Simulation summary

Calculations on non-crystalline Si0.67B0.19Ba0.14O0.575N0.794 with r2SCAN+rVV10 (remark: a learned potential made the glass) yield an average bond length of 2.004 angstrom and an E_form of -1.83 eV per atom.
With r2SCAN+rVV10, we obtain for non-crystalline Si31C39N30 (at.%, 3.157 g/cc) (remark: a learned potential made the glass) a Young's modulus of elasticity of 329 GPa, an average coordination number Z of 3.52, an average bond length of 1.690 angstrom, an E_form of -0.236 eV per atom and a mean normal stress (positive in compression) of 9.4 GPa.
Calculations on a-Ni72La18Au10 with r2SCAN (remark: a learned potential made the glass) yield a mass density of 9.262 g cm⁻³, an average coordination number Z of 11.2, an average bond length of 2.739 angstrom and an E_form of -0.153 eV per atom.
With r2SCAN+rVV10, we obtain for non-crystalline Ge22Sb36P11S31 (remark: a learned potential made the glass) a mass density of 4.508 g cm⁻³, a Young's modulus of elasticity of 32.1 GPa, an average coordination number Z of 2.95, an average bond length of 2.531 angstrom and an E_form of -0.0287 eV per atom.
Calculations on non-crystalline Sb40P9Se51 with r2SCAN+rVV10 (remark: a learned potential made the glass) yield a mass density of 5.090 g cm⁻³, a Young's modulus of elasticity of 20.7 GPa, an average coordination number Z of 2.61, an average bond length of 2.619 angstrom and an E_form of -0.130 eV per atom.
Calculations on non-crystalline Si0.57Al0.3Y0.13O0.714N0.714 with r2SCAN (remark: a learned potential made the glass) yield an ε(0) of 10.0.
Calculations on amorphous Si51Y25La18Zr6 oxynitride with 20% N with r2SCAN (remark: a learned potential made the glass) yield an ε(0) of 13.6.
With r2SCAN+rVV10, we obtain for amorphous Si58Al30Zr12 oxynitride with 35% N (remark: a learned potential made the glass) a mass density of 3.238 g cm⁻³, a Young's modulus of elasticity of 147 GPa, a mean cationic coordination number ⟨CN⟩ of 4.36, an average bond length of 1.809 angstrom and an E_form of -2.38 eV per atom.
With r2SCAN, we obtain for a-Ni50W17B33 (remark: a learned potential made the glass) a mass density of 10.77 g cm⁻³, an average coordination number Z of 11.6, an average bond length of 2.396 angstrom and an E_form of -0.0821 eV per atom.
Calculations on amorphous Si85Mg15 oxynitride with 50% N with r2SCAN (remark: a learned potential made the glass) yield an ε(0) of 7.01.
Calculations on non-crystalline Ge23As21Se26S30 with r2SCAN with HSE06's shift (remark: a learned potential made the glass) yield a real part of the refractive index at 1550 nm of 2.529.
Calculations on non-crystalline (Ga2O3)0.333(SiO2)0.4(GeO2)0.267 with r2SCAN with HSE06's shift (remark: a learned potential made the glass) yield a calculated optical gap E_opt from Tauc extrapolation of 4.30 eV and a real part of the refractive index at 633 nm of 1.694.
With r2SCAN, we obtain for amorphous Sb35Ge15Se50 (remark: a learned potential made the glass) an ε(0) of 28.4.
Calculations on non-crystalline (B2O3)0.5(Al2O3)0.29(Y2O3)0.21 with r2SCAN+rVV10 (remark: a learned potential made the glass) yield a mass density of 3.217 g cm⁻³, a Young's modulus of elasticity of 90.5 GPa, a mean cationic coordination number ⟨CN⟩ of 4.39, an average bond length of 1.832 angstrom and an E_form of -3.04 eV per atom.
Calculations on amorphous Zr50Ti28Pb22 oxide with r2SCAN (remark: a learned potential made the glass) yield an ε(0) of 24.5.
With r2SCAN with HSE06's shift, we obtain for amorphous Si95Al5 oxynitride with 33% N (remark: a learned potential made the glass) a calculated optical gap E_opt from Tauc extrapolation of 5.40 eV and a real part of the refractive index at 633 nm of 1.653.